Task: estimate the r2SCAN result for an excess Bi atom dissolved in methylated organosilicate (SiCOH), one –CH3 per Si (q = -1, ensemble mean over amorphous models, lowest-energy site in each) (remark: the glass is a bond-switching model).
Answer: Bi Bader charge -0.14 e and total magnetisation 0 μ_B

Q: What does r2SCAN give for Bi_Pt at the (111) intrinsic stacking fault in cubic Pt in Fm3̄m, #225?
A: The bismuth Bader net charge at the nearest site to the fault plane is 1.05 e, the d_min(Bi–X) at the site nearest the fault plane, X = any neighboring atom is 2.84 angstrom, the Bader charge of Bi far from the fault is 1.07 e, the d_NN(Bi) far from the fault is 2.827 angstrom and the defect relaxation volume away from the fault, in the bulk-like region is 8.3 Å³.

Task: estimate the r2SCAN (VASP) result for bismuth on an arsenic site at an antiphase domain boundary lying on (110) in cubic GaAs in F4̄3m, #216 (after shear displacement parallel to the boundary plane, starting from the ideal structure, defect charge q = 0).
Answer: bismuth Bader net charge at the nearest site to the fault plane -0.1 e, minimum Bi–Ga separation for the site nearest the fault plane 2.665 angstrom, Bi off-site displacement (site nearest the fault plane) 0.06 angstrom, Bader charge of Bi far from the fault -0.3 e, shortest Bi–Ga bond length far from the fault 2.635 angstrom and off-site shift Δr(Bi) at a site remote from the fault 0.01 angstrom

Task: estimate the r2SCAN result for an Bi atom inserted into amorphous TaN (relaxed from the largest voids, site-averaged) (remark: a learned potential made the glass).
Answer: net Bader charge on Bi in the relaxed resting position -0.46 e, atomic volume of Bi at its relaxed site from Bader analysis 25.6 Å³, local magnetic moment of Bi in the relaxed position 0.0 μ_B and equilibrium distance between Bi and the closest atom 2.68 angstrom

Q: What does r2SCAN give for Bi replacing Ta at the coherent twin interface with (112) twin plane in cubic Ta in Im3̄m, #229 (after in-plane rigid-body translation from the ideal configuration)?
A: The bismuth Bader net charge at the nearest site to the fault plane is -0.85 e, the d_min(Bi–X) at the site nearest the fault plane, X = any neighboring atom is 2.929 angstrom, the Bader charge of Bi far from the fault is -0.85 e, the d_NN(Bi) far from the fault is 2.971 angstrom and the defect relaxation volume away from the fault, in the bulk-like region is 5.9 Å³.